Computed values

Crystal  Space group  System  Functional  Remark  Result
bare amorphous InGaZnO4  -  surface Zn atom (bonded to 5 O; 3.0 Å below the adsorbate-free surface's top heavy atom) beside reacted AlEt3 (split into C4H10Al (on O) and C2H5 (on Ga)), coverage 0.86 per nm²  r2SCAN ΔSCF on r2SCAN+rVV10 geometries  its lab check passed, but had no case like this; one small patch, and a learned potential made the glass; other products may be lower  ΔBE(Zn 2p3/2) vs. the substrate peak 0.17 eV; initial-state Zn 2p3/2 chemical shift referenced to the substrate signal -0.04 eV; Zn 2p3/2 final-state shift vs. the substrate line 0.21 eV
SiO2  P3121  α-quartz structure, in tension along [0001], other stresses relaxed  r²SCAN  -  strain perpendicular to both the pulling direction and [21̄1̄0] at 13.8% axial extension -1.7 %; strain perpendicular to both the pulling direction and [21̄1̄0] at 15% axial extension -2.2 %; strain perpendicular to both the pulling direction and [21̄1̄0] at 17.5% axial extension -3.1 %; strain perpendicular to both the pulling direction and [21̄1̄0] at 20% axial extension -4.1 %; strain perpendicular to both the pulling direction and [21̄1̄0] at 22.5% axial extension -5.0 %; strain perpendicular to both the pulling direction and [21̄1̄0] at 25% axial extension -5.8 %